DFT results

When C$_{16}$H$_{18}$CuO$_{10}$ (P$\bar{1}$, No. 2) is calculated with r2SCAN+rVV10, the calculated band gap is 2.05 eV.